[r²SCAN + SOC] V15Mn (Cmmm): Mn orbital moment for magnetization along the a axis = 0.009 μB, orbital moment μ_L of Mn for spins parallel to the c axis = 0.009 μB
[r²SCAN with HSE06 band edges] Al4TiO8 (C2/m), Nb dopant on a Ti site (Nb_Ti), in the growth that favours it most (remark: further charges may be stable): formation energy ΔE_f with the Fermi level at the center of the bandgap = -1.03 eV
[r²SCAN + SOC] Fe2MnAl (Immm): μ_orb of Fe (spins ∥ b) = 0.049 μB, μ_orb of Mn (spins ∥ b) = 0.018 μB, Fe orbital moment for magnetization along the a axis = 0.050 μB, Mn orbital moment for magnetization along the a axis = 0.015 μB
[r²SCAN+rVV10 shifted to the HSE06 gap] Fe4TeSe3 (Amm2): energy at which direct absorption first reaches 10 per micrometre = 2.31 eV, α_dir(589 nm) = 1.9 per μm, η_max of an ideal 0.5 μm thick solar cell (direct transitions only) = 23.2 %
[r²SCAN+rVV10] HgOsBr6 (C2/c): EFG V_zz (Hg) = -22.7 ×10²¹ V/m², Hg quadrupolar asymmetry parameter η_Q = 0.75, Hg quadrupolar coupling magnitude = 213 MHz, frequency of the uppermost Hg NQR line = 116 MHz, EFG V_zz (Os) = 8.77 ×10²¹ V/m², Os quadrupolar asymmetry parameter η_Q = 0.56
[r²SCAN+rVV10] C13H11N3O2Os (P-1): EFG V_zz (Os) = 10.5 ×10²¹ V/m², Os quadrupolar asymmetry parameter η_Q = 0.39, Os quadrupolar coupling magnitude = 217 MHz, frequency of the uppermost Os NQR line = 111 MHz
[r²SCAN + SOC] Ti6FeZn (I4/mmm): orbital moment μ_L of Fe for spins parallel to the c axis = 0.031 μB, Fe orbital moment for magnetization along the a axis = 0.028 μB
[DFT (r2SCAN)] NiAuSn2 (Pmmn): EFG V_zz (Au) = 25.1 ×10²¹ V/m², Au quadrupolar asymmetry parameter η_Q = 0.08
[r²SCAN and PBEsol+U] LiYbO2 (I41/amd): static relative permittivity = 22.9
[r²SCAN+rVV10] CuGaTe2 (R3m): root-mean-square displacement of Cu along one axis at 0 K = 0.052 Å, root-mean-square displacement of Ga along one axis at 0 K = 0.047 Å, root-mean-square displacement of Te along one axis at 0 K = 0.040 Å
[DFT (r2SCAN)] Ca2RhIr3 (R-3m), 193Ir Mössbauer spectroscopy: Ir quadrupole splitting = -2.35 mm/s, EFG V_zz (Ir) = -14.9 ×10²¹ V/m², Ir quadrupolar asymmetry parameter η_Q = 0.41
[DFT (r2SCAN)] CaP4 (P21/c): polaron mass for electrons = 1.0 m_0
[DFT (r2SCAN)] Rh5Ir4 (I4/mmm), 193Ir Mössbauer spectroscopy: Ir quadrupole splitting = -0.12 mm/s, EFG V_zz (Ir) = -0.73 ×10²¹ V/m², Ir quadrupolar asymmetry parameter η_Q = 0.42
[r²SCAN with HSE06 band edges] BaSb2O6 (P-31m), Mo on Sb's site, in the growth that favours it most: formation energy (charge 0, Fermi level at VBM) = 1.02 eV
[DFT (r2SCAN)] HfZr2Pt (P4/mmm): number of interstitial electrons per formula unit = 0.12
[DFT (r2SCAN)] CaLaGa (Cmcm): La quadrupolar coupling magnitude = 46.8 MHz, frequency of the uppermost La NQR line = 10.0 MHz, EFG V_zz (Ga) = -2.48 ×10²¹ V/m², Ga quadrupolar asymmetry parameter η_Q = 0.75, Ga quadrupolar coupling magnitude = 10.3 MHz, frequency of the uppermost Ga NQR line = 5.59 MHz
[r²SCAN+rVV10 with HSE06 band edges] sulvanite-type Cu3VTe4, I dopant on a Te site (I_Te) (remark: further charges may be stable): (0/-) CTL above the VBM = 0.79 eV, (0/-) CTL below the CBM = 0.31 eV
[HSE06 + SOC] junction between GaN and In0.375Al0.625N grown on ZnO(10−10) (remark: this method failed a lab check: barrier for holes): valence band offset ΔE_v (positive if lower in In0.375Al0.625N) = 0.233 eV
[DFT (r2SCAN)] Ag2Al2Se3S (C2): root mean square displacement (RMSD) of Se along the crystallographic a axis at 298 K = 0.127 Å, rms displacement u_rms of Se along [010] at T = 298 K = 0.114 Å, Se c-axis RMS displacement at 298 K = 0.112 Å, root mean square displacement (RMSD) of S along the crystallographic a axis at 298 K = 0.102 Å, rms displacement u_rms of S along [010] at T = 298 K = 0.114 Å, S c-axis RMS displacement at 298 K = 0.115 Å
[DFT (r2SCAN)] LiB(OH)4 (Pbca), at 300 K: % of heat-carrying phonon scattering from 4ph processes = 10, coherences' conductivity κ_C as a percentage of total lattice thermal conductivity = 18
[DFT (r2SCAN)] LaRhAuAl2 (P4/nmm), 197Au Mössbauer spectroscopy: Au quadrupole splitting = 0.46 mm/s, EFG V_zz (Au) = 4.30 ×10²¹ V/m², Au quadrupolar asymmetry parameter η_Q = 0.00
[DFT (r2SCAN)] Sr3Y2Ge3O12 (Ia-3d), at 300 K: lattice contribution to the thermal conductivity = 4.3 W/(m K), phonon thermal conductivity of the isotopically pure crystal = 4.3 W/(m K), lattice thermal conductivity κ_L for 100 nm grains = 2.9 W/(m K), lattice component of thermal diffusivity = 1.9 mm²/s, heat capacity at constant volume (C_v) = 2.28 MJ/(m³ K), heat-capacity-weighted anharmonic linewidth-to-frequency ratio in percent = 1.5
[DFT (r2SCAN)] Ba5Si2Sb (I4/mcm): cell volume per atom = 39.0 Å³/atom
[r²SCAN+U] CaNi2(O2)(PO4)2 (Fddd): net spin moment = 0.13 Bohr magnetons per atom